Computed values

ωB97M-V/SMD//B3LYP-D4 run on the aqueous cleavage of the Si-N bond of Si(NH2)3-NHSi(OH)3 (a cluster model of silicon nitride) by water (helped by H3PO4), 3 further explicit waters, etchant at 1 mol/L, associative path (remark: this method missed its lab check) finished: electronic energy of the ninth intermediate relative to the separated reactants (adduct) = -124.2 kJ/mol, electronic energy of the tenth transition state relative to the separated reactants (Si-N breaks) = -100.2 kJ/mol, product complex (PC) electronic energy relative to infinitely separated reactants = -196.7 kJ mol⁻¹